HSE06 run on AgCl₆Rb₄ (P4/mnc) finished: largest absolute integrated magnetization in any Ag atomic sphere = 0.40 μB, largest absolute integrated magnetization in any Cl atomic sphere = 0.14 μB
r2SCAN run on ZrTiCSe (P-6m2) finished: worst-axis ρ0λ = 59.4 ×10⁻¹⁶ Ω m²
r2SCAN+rVV10 run on Ba2CePaP4 (P2/m) finished: n(Ba 5p) per atom summed over filled states = 6.0, barium 5p band centre (filled states only, Fermi level at zero) = -13.44 eV, n(Ce 5d) per atom summed over filled states = 2.0, n(Ce 4f) per atom summed over filled states = 1.1, cerium 4f band centre (filled states only, Fermi level at zero) = -0.33 eV, n(Pa 6d) per atom summed over filled states = 2.9
r2SCAN+rVV10 shifted to the HSE06 gap run on CaAl2(CO3)2(OH)4·4H2O (P-1) finished: refractive index n along b* at 589 nm = 1.51, refractive index at 589 nm in a direction 6° from the a axis = 1.59, RI at 589 nm (close to the ab-plane normal) = 1.61
r2SCAN run on barium cadmium pyrophosphate (P-1) finished: band gap pressure coefficient = 71.9 meV/GPa, theoretical dE_g/d ln V = -5.15 eV, theoretical V(∂Eg^dir/∂V) = -6.05 eV, bulk modulus = 71.7 GPa
r2SCAN run on La2Pt2Zn (P4/mbm) finished: average QTAIM charge of La = 1.52 e, average QTAIM charge of Pt = -1.39 e, average QTAIM charge of Zn = -0.25 e
r2SCAN run on AuGeSrZn₂ (I4mm) finished: mean interband ε″ (800–2500 nm) = 11
r2SCAN+rVV10 run on CsBrF (I4/mmm) finished: electron effective mass in the ab plane = 3.4 m0, c-axis electron effective mass = 1.2 m0
r2SCAN run on Ba₃O₇Ti₂ (I4/mmm) finished: splitting of the top two valence bands = 0.00 eV
r2SCAN+rVV10 run on Cl₃Cs₈F₃O (R-3m) finished: Cl quadrupolar coupling magnitude = 2.23 MHz, highest zero-field quadrupole resonance frequency of the Cl nuclei = 1.12 MHz, main component Vzz of the EFG tensor at F = -0.151 ×10²¹ V/m², (Vxx − Vyy)/Vzz at the F site = 0.96
r2SCAN run on Ca₂CuRh₃Sn₄ (P-4m2) finished: worst-axis ρ0λ = 28.7 ×10⁻¹⁶ Ω m²
r2SCAN run on AuBa₂Sn (P4/mmm) finished: imaginary dielectric function ε2 (interband only) at 3 eV = 6.2, imaginary dielectric function ε2 (interband only) at 5 eV = 5.6
r2SCAN run on PtRu₄Zr₅ (P4/mmm) finished: imaginary dielectric function ε2 (interband only) at 3 eV = 18, imaginary dielectric function ε2 (interband only) at 5 eV = 14
r2SCAN+rVV10 run on C₁₃H₁₂F₂N₂O₄ (Pc) finished: E_form = -0.45 eV per atom
r2SCAN run on IrRhZn₂ (Cm) finished: second-order elastic constant C44 = 85.5 GPa, second-order elastic constant C55 = 79.5 GPa, second-order elastic constant C66 = 58.6 GPa, second-order elastic constant C15 = 12.2 GPa, second-order elastic constant C25 = -24.0 GPa, second-order elastic constant C35 = -10.7 GPa
r2SCAN run on Sc₃YZn₂ (Pmc2₁) finished: n(Y 4d) per atom summed over filled states = 2.5, yttrium 4d band centre (filled states only, Fermi level at zero) = -1.42 eV, n(Sc 3d) per atom summed over filled states = 2.0, scandium 3d band centre (filled states only, Fermi level at zero) = -1.20 eV, n(Zn 3d) per atom summed over filled states = 9.9, zinc 3d band centre (filled states only, Fermi level at zero) = -7.19 eV